Simulation summary

According to PBE0@PBE, antipolar orthorhombic HfO$_{2}$ has a calculated E$_{gap}$ of 6.59 eV. As measured, HfO2 (phase not stated) has a band gap of 5.8 eV (approximate).